1. cobalt (Co) (P6₃/mmc), free-standing (0001) slab, 0.79 nm thick,, 4 atomic planes, ordered array of 9.6 N adatoms per nm² on the upper surface: PBEsol (remark: a lower magnetic state may have been missed) DOS at E_F per conductor atom 1.06 states/(eV atom)
2. Ni₂Al₃ (P3̄m1), free-standing (112̄0) slab, 1.4 nm thick,, 7-atomic-layer-thick film: r2SCAN DOS at E_F 0.350 states/(eV atom)
3. Mo (Im-3m), randomly placed Zn atoms on Mo sites, 6.0 per 100 lattice sites: LDA on PBEsol geometries DOS at E_F 0.59 states/(eV atom)
4. CoAl (Pm-3m), randomly placed Al vacancies, 2.8 per 100 lattice sites, or 6% of the Al sites, begun with parallel moments: LDA on PBEsol geometries DOS at E_F 0.29 states/(eV atom)
5. titanium aluminide (TiAl) (P4/mmm), N atoms dispersed at random in the lattice interstices, 5.9 defects per 100 lattice sites: r2SCAN on PBEsol geometries DOS at E_F 0.70 states/(eV atom)
6. tungsten carbide (WC) (P6̄m2), free-standing [101̄0] NW (diameter 1.49 nm), 84 atoms per unit cell, composition W₄₂C₄₂: RPBE on rescaled r2SCAN geometries (remark: functionals differ widely on its moments) DOS at E_F 0.465 states/(eV atom)
7. nickel (Ni) (Fm3̄m), free-standing (110) slab, 1.1 nm thick,, 9-atomic-layer-thick film: r2SCAN on rescaled PBEsol geometries DOS at E_F 1.01 states/(eV atom)
8. Al₃Y (P6₃/mmc), randomly distributed Al_Y substitutional defects, defect-to-lattice-site ratio 6.2:100, corresponding to 25% of the yttrium positions: PBEsol DOS at E_F 0.37 states/(eV atom)
9. triniobium aluminide (Nb₃Al) (Pm3̄n), free-standing (100) slab, 1.5 nm thick,, 11 atomic layers thick, with two Al/Nb-terminated surfaces: PBEsol + non-self-consistent spin-orbit coupling on rescaled r2SCAN geometries (remark: functionals differ widely on its moments) DOS at E_F 1.29 states/(eV atom)
10. Ti₇₂Al₁₈C₁₀ in the amorphous state, structure obtained by quenching the liquid: r2SCAN on PBEsol geometries (remark: a learned potential made the glass) density of states at the Fermi energy N(E_F) 0.96 states/(eV atom)
11. niobium disilicide (NbSi₂) (P6₂22), free-standing (0001) slab, 1.76 nm thick,, 8-atomic-layer-thick film: RPBE on rescaled r2SCAN geometries DOS at E_F 0.670 states/(eV atom)
12. Al₃Hf (I4/mmm), free-standing [110] NW (diameter 1.28 nm), D022, Al₃₁Hf₁₁ per repeat unit, i.e. 42 atoms: PBEsol on rescaled r2SCAN geometries DOS at E_F 0.636 states/(eV atom)